First-principles data

r²SCAN run on La3Pd3Se4 [I-43d], (110) surface finished: γ_surf = 0.59 J/m2
derived from AMSET without the carriers' screening of phonons (r²SCAN's bands fitted to HSE06's, with spin-orbit coupling), and from the phonons' Boltzmann equation (r²SCAN+rVV10) run on AgAuGaAlTe4 [I-4], temperature: 600, bands: hse06, carriers: holes, doping: 19 finished: maximum p-type thermoelectric figure of merit at 600 K (κL scaled from 300 K) = 1.31
r²SCANh run on SrTeO3 [P21/c] finished: formation energy from the elements = -2.06 eV per atom
r²SCAN run on MoAl2 [P6222], (10-10) surface finished: γ_surf = 1.60 J/m2
r²SCAN+rVV10 run on tantalum rhenium boride (Ta2Re4B3) [Ima2, No. 46], (100) surface plane finished: γ_surf = 3.21 J/m2
r²SCAN+rVV10 run on Dy9S8F11 [Imm2] (remark: 4f moments left out) finished: total magnetic moment per atom = 0.00 μB/atom
r²SCAN run on magnesium nickel oxide (MgNiO2) [P4/mmm, No. 123], (110) surface plane finished: ionisation energy = 4.57 eV
at 0 K, r²SCAN run on GaPSe4 [I-4, No. 82] finished: largest clamped electro-optic coefficient = 6.49 pm/V, highest ratio of constant-strain n³r to relative permittivity along the field = 11.83 pm/V, maximum clamped electro-optic figure of merit n³r = 104.3 pm/V